formula  case  theory  Si-Cl distance of the bond formed in the reaction, in the product geometry [Å]
Si(100)-(2×1):H with one H per dimer atom  reaction Si-H* + HfCl4 → Si-Cl* + HfHCl3, supercell area of 1.18 nm²  r²SCAN+rVV10  2.08